* GeF4, 2D sheet: r2SCAN+SOC E_vac − E_VBM 11.2 eV
* BN, 2D sheet: GGA-PBEsol E_vac − E_VBM 5.9 eV
* ordered WS1.5Se0.5, 2D sheet: GGA-PBEsol (remark: doubtful) E_vac − E_VBM 5.4 eV
* KI, 2D sheet, constrained to the TlI lattice: PW91 E_vac − E_VBM 5.9 eV